crystal & system & theory & remark & result \\
\hline
(benzene)(1,3-cyclohexadiene)ruthenium adsorbed on amorphous SiO2 with 4.1 Si-CH3 per nm² & coverage 0.69 per nm², intact & r²SCAN+rVV10 & one small patch, and a learned potential made the glass & adsorption-induced deformation energy of the surface 0.01 eV; E(adsorbate in adsorbed geometry) − E(relaxed free adsorbate) 0.01 eV; adsorbate-surface interaction energy relative to the deformed fragments -0.61 eV; E$_{ads}$,nl (nonlocal dispersion part of the adsorption energy) -0.43 eV \\
B(NMe2)3 adsorbed on hydroxylated α-Al2O3(0001), with 15.3 bridging OH per nm² & non-dissociative adsorption, θ = 0.73 nm⁻² & r²SCAN+rVV10 & - & adsorption-induced deformation energy of the surface 0.02 eV; E(adsorbate in adsorbed geometry) − E(relaxed free adsorbate) 0.07 eV; adsorbate-surface interaction energy relative to the deformed fragments -0.85 eV; E$_{ads}$,nl (nonlocal dispersion part of the adsorption energy) -0.55 eV \\
CH$_2$ adsorbed at the bare (-111) face of monoclinic HfO$_2$ & non-dissociative adsorption, θ = 0.76 nm⁻² & r²SCAN+rVV10 & a bond of the surface opens & adsorption-induced deformation energy of the surface 0.95 eV; E(adsorbate in adsorbed geometry) − E(relaxed free adsorbate) 0.31 eV; adsorbate-surface interaction energy relative to the deformed fragments -4.27 eV; E$_{ads}$,nl (nonlocal dispersion part of the adsorption energy) -0.13 eV; ZPE change on adsorption 0.26 eV; highest harmonic vibrational frequency of the adsorbate 3062 cm^-1 \\